1. SiOCH model surface of methylated a-SiO2 (2.8 Si-CH3/nm², 1.4 OH/nm²), H2 adsorbed on a full inhibitor layer of pivalic acid (bound by tBuCOOH + OH* → C5H9O2* + H2O; 0.7 per nm²), 1.45 nm² cell: transition-state theory on r2SCAN+rVV10 (remark: this method missed its lab check on layers' densities and losses; one patch of a glass that a learned potential made; the slab may have a lower form) log10 of the prefactor of molecular desorption in s⁻¹ at 250 °C 12.0, log10 of the rate constant for non-dissociative desorption in s⁻¹ at 150 °C 12.1, log10 of the rate constant for non-dissociative desorption in s⁻¹ at 250 °C 12.0, log10 of the rate constant for non-dissociative desorption in s⁻¹ at 350 °C 12.0, log10 of the rate constant for non-dissociative desorption in s⁻¹ at 450 °C 12.0